| crystal | case | method | remark | spin-spin dipolar zero-field splitting parameter D [MHz] | magnitude of the spin-spin contribution to the fine-structure parameter E [MHz] |
|---|---|---|---|---|---|
| Si | Se–vacancy defect pair (Se_Si–V_Si), charge q = 0, electron spin 1, symmetry ≈ C_3v | r2SCAN on HSE06 geometries | such values missed their lab check; the ground state is unsure; not corrected for spin contamination | 597 | 0.00 |